First-principles data

compound & symmetry & method & result \\
\hline
ICl$_5$ & Pm & r2SCAN+rVV10 & states at the Fermi level per eV per atom of its element (I 5p) 0.70; states at the Fermi level per eV per atom of its element (Cl 3p) 0.20 \\
IrPd$_5$Se$_{12}$ & C2/m & r2SCAN+rVV10 & states at the Fermi level per eV per atom of its element (Pd 4d) 0.074; states at the Fermi level per eV per atom of its element (Ir 5d) 0.36; states at the Fermi level per eV per atom of its element (Se 4p) 0.25 \\
VTeS$_2$ & P2/m & r2SCAN+rVV10 & states at the Fermi level per eV per atom of its element (V 3d) 0.74; states at the Fermi level per eV per atom of its element (Te 5s) 0.023; states at the Fermi level per eV per atom of its element (Te 5p) 0.48; states at the Fermi level per eV per atom of its element (S 3p) 0.11 \\
Au$_9$AgPt$_2$ & P4/mmm & DFT (r2SCAN) & states at the Fermi level per eV per atom of its element (Pt 5d) 0.32; states at the Fermi level per eV per atom of its element (Ag 4d) 0.033; states at the Fermi level per eV per atom of its element (Au 5d) 0.15 \\